Computed values

formula & space group & case & theory & remark & relative energy vs. the R3 ordering with 46% heteroatomic pairs [meV per atom] \\
\hline
scandium gallium aluminum oxide ScGa2AlO6 & R3 & R3 configuration, 50% heteroatomic pairs & GGA-PBE & - & -0.293 \\
NbLi2SbO6 & R3 & R3 configuration, 54% heteroatomic pairs & r2SCAN meta-GGA & doubtful: it includes the strain energy of another functional's geometry & 13.44 \\
scandium indium aluminum oxide Sc2InAlO6 & R3 & R3 configuration, 23% heteroatomic pairs & DFT-LDA & - & 13.32 \\
magnesium aluminum niobium oxide Mg2AlNbO6 & R3 & R3 configuration, 54% heteroatomic pairs & AM05 & doubtful: it includes the strain energy of another functional's geometry & 12.53 \\